Computed values

When the Pd-In-Al compound Pd₂InAl (Fm-3m) is calculated with r2SCAN, for the best-conducting or the mean polarisation, the energy of the lowest plasmon for the best-conducting or the mean polarisation is 2.21 eV.

When Cs₂SiP₂ (Ibam) is calculated with DFT-HSE06, the calculated band gap is 2.0 eV.

We ran DFT-r2SCAN on the thallium scandium nitride TlSc₄N₃ (P6₃/mmc) and found that its density is 6.22 g/cm³, its energy above competing phases is -4 meV/atom, its cohesive energy is 5.81 eV/atom and its states at Fermi level is 0.21 per eV per atom.

When SrCdSnSe4 (Ama2) is calculated with r2SCAN+rVV10, the volume is 29 Å³ per atom.